Calculated properties

gaseous InMe(OMe) (name: methoxo(methyl)indium) was studied in binary-encounter-Bethe (BEB) theory on G0W0 levels//ωB97X-D3(BJ) (remark: not checked against measurements), where its electron energy at which the ionization cross section peaks equals 76 eV.

Within binary-encounter-Bethe (BEB) theory on G0W0 levels//ωB97X-D3(BJ), gaseous SiCl3(OAc) (name: (acetato)trichlorosilane) (remark: not checked against measurements) is found to have an electron energy at which the ionization cross section peaks of 78 eV.

Within binary-encounter-Bethe (BEB) theory on G0W0 levels//ωB97X-D3(BJ), gaseous C5F12 (name: perfluoropentane) (remark: not checked against measurements) is found to have an electron energy at which the ionization cross section peaks of 120 eV.

gaseous CH2=CHCN (name: acrylonitrile) was studied in binary-encounter-Bethe (BEB) theory on G0W0 levels//ωB97X-D3(BJ) (remark: not checked against measurements), where its electron energy at which the ionization cross section peaks equals 80 eV.